Calculated properties

| Compound | Symmetry | System | Theory | Remark | Result |
|---|---|---|---|---|---|
| SrCr4O9 | Pmmn | - | DFT-r2SCAN | - | magnetization M 0.00 μB per atom |
| ordered Sn0.2Si0.8C | #119 | -0.75% biaxial strain in the (001) plane | GFN1-xTB (tight binding) | - | E(ε) − E(0) 1.434 meV atom⁻¹; ⟨σ∥⟩ (tension positive) -2.648 GPa |
| In2GaAlS5O | #8 | -2.4% uniaxial strain along [010] | optB88-vdW | doubtful | harmonic mean of the directional hole effective masses 1.175 m₀ |
| W3Re | #71 | +4.5% uniaxial strain along [001], other dimensions held | MACE-MPA-0 (machine-learned potential) | without LO-TO splitting | highest-frequency Γ mode without LO–TO splitting 154 cm⁻¹ |